First-principles data

Compound & Case & Theory & Remark & Result \\
\hline
amorphous Ga-Zn-O with Ga:Zn = 1:2 & O atom (bonded to 4 Zn; 3.48 Å from the defect) at an O vacancy (charge +2; the missing O was bonded to 1 Ga and 3 Zn; nearest metals Ga at 2.1 Å, Zn at 2.3 Å, Zn at 2.4 Å, Zn at 2.5 Å and Zn at 3.2 Å) & r²SCAN & such values missed their lab check; a learned potential made the glass & ¹⁷O C_Q 4.15 MHz; EFG asymmetry parameter η 0.26 \\
amorphous indium gallium zinc oxide with an atomic ratio of In:Ga:Zn = 2:1:3 & O atom (bonded to 2 In and 1 Ga; 3.04 Å from the defect) at an O vacancy (charge +2; the missing O was bonded to 3 In and 1 Ga; nearest metals In at 2.2 Å, In at 2.3 Å, In at 2.5 Å, Ga at 2.6 Å and Ga at 3.1 Å) & HSE06 on r2SCAN geometries & such values missed their lab check; a learned potential made the glass & ¹⁷O C_Q 5.23 MHz \\